Computed values

## In4Mg3(001) (I4/mmm)
r²SCAN+rVV10 results
work function φ: 4.38 eV

## In23SnGeBi23 (Pm)
r²SCAN+rVV10 results
magnetic moment per atom: 0.00 μB/atom

## Th2LuGeSi4(010) (Amm2)
RPBE results
RPBE molecular adsorption energy of N2: -0.26 eV

## Be2Co3Si (P-3m1)
r2SCAN results
root mean square Fermi velocity: 6.36 10⁵ m/s
ħω_p,a: 5.38 eV
plasma frequency along the b axis: 5.38 eV
c-axis plasma frequency: 5.15 eV

## MgVO2 (I41/amd), neutral V vacancy
r²SCAN+U results
M_tot(with vacancy) − M_tot(pristine): 3.25 μ_B

## Mn8GdSr7Se8O48 (P1)
r²SCAN+U results
shear modulus of elasticity: 59 GPa
E: 153 GPa

## Zr5N6F2 (R-3m)
r²SCAN+rVV10 results
shear modulus of elasticity: 73 GPa
E: 196 GPa

## Al3IrLu2(10-12) (P6_3/mmc)
r2SCAN results
work function φ: 3.56 eV